HfSeH2 (R-3m) was studied in r²SCAN+rVV10, where its volume equals 12.7 Å³/atom. Within PET-OMat-S (machine-learned potential), Y8Si5C (No. 82) is found to have a volume of 23.2 Å³/atom.